Compound & Space group & System & Method & Bader charge of the Au atom (defect charge 0) [e] & Bader charge of the Au atom (defect charge -1) [e] & Bader charge of the Au atom (defect charge -2) [e] \\
\hline
zinc-blende gallium(III) phosphide & F$\bar{4}$3m, cubic & $\mathrm{Au_{Ga}}$ center & r2SCAN & -0.16 & -0.22 & -0.28 \\